DFT results

formula, space group, system, functional, incompressibility [GPa], measured
CsKSe, F-43m, -, PBEsol, 15, -
PtPdSi2, P4/mmm, -, PET-OMat-S (machine-learned potential), 172, -
AgInTe2 (silver indium telluride), I-42d, -, r2SCAN+D3(BJ), 44, bulk modulus 29.6 GPa (chalcopyrite)
BiScAl2O6, P21/c, -, SevenNet-0+D3(BJ) (machine-learned potential), 128, -
Cd7SSe2Te4, Cm, -, Stillinger-Weber (force field), 48, -
Cd3H4O5, P-3m1, -, MACE-MPA-0+D3(BJ) (machine-learned potential), 37, -
TiSSe, P3m1, on the lattice of HfSSe, PBE+D3(BJ), 14, -
zinc-blende GaN, F-43m, -, PET-OMAD-S (machine-learned potential), 180, "GaN (wurtzite, P63mc): bulk modulus 195 GPa"
TlAlPAs, R3m, -, PET-OMAD-S (machine-learned potential), 61, -
InY6Li, P-6m2, fixed CaY6Li cell, PET-MAD-S 1.6 (machine-learned potential), 28, -
BaSrW2O8, I-4, -, PBEsol, 67, -
Sc2Y2AlN5, R3m, -, PET-OMAD-S+D3(BJ) (machine-learned potential), 196, -